Computed values

r2SCAN+rVV10 run on Cmc21 Bi2GeO5(100) on I41/amd TiO2(112) finished: work of separation = 1.31 J/m², shortest distance across = 2.08 Å, interface dipole = -0.800 eV
r2SCAN+rVV10 run on CaWO4(001) (scheelite structure) with an Ir(001) overlayer (remark: this method failed a lab check: a work of adhesion's change between two substrates) finished: work of separation = 0.940 J/m², work of adhesion (at most twice the metal's surface energy) = 0.943 J/m², contact angle = 137 degrees